Computed values

Compound; Case; Method; Remark; Result
SrTiO3-based perovskite alloy with 2 La on the Sr sublattice and 2 Al on the Ti sublattice per 8 formula units; one quasi-random cell, stress-free, space group Amm2, pseudocubic axes a ≤ b ≤ c; LDA; "not checked against measurements; functionals disagree on whether it's polar; omits the quantum motion that keeps real SrTiO3 non-polar; includes local shifts around the defects"; "average polar displacement of Ti along a 0.000 Å; mean polar displacement Δ_Ti along b 0.005 Å; average c-axis polar displacement of titanium atoms 0.005 Å; P_ion (formal charges) 0.9 μC/cm²"
gas-phase reaction BiH2Br → BiH + HBr; -; ωB97M(2)//PBE0-D3(BJ); "not checked against measurements; spin-orbit coupling is treated only roughly"; ΔrH(298 K) 92.3 kJ/mol
gas-phase dissociation IrCp(thf) → IrCp + THF; thf: tetrahydrofuran; r²SCAN-D4//ωB97X-D3(BJ); "not checked against measurements; a ground state's spin is unsure"; bond dissociation energy at 0 K 1.24 eV
hydroxylated rutile SnO2(110), with 4.7 terminal OH and 4.7 bridging OH per nm², after replacing 4.7 OH per nm² by Cl; reaction OH(surface) + 1/2 Cl2(g) → Cl(surface) + 1/2 O2(g) + 1/2 H2(g), surface unit cell of 1.29 nm²; r²SCAN+rVV10; "not checked against measurements; sensitive to the slab's thickness"; mean ΔE_rxn from zero up to this coverage 1.24 eV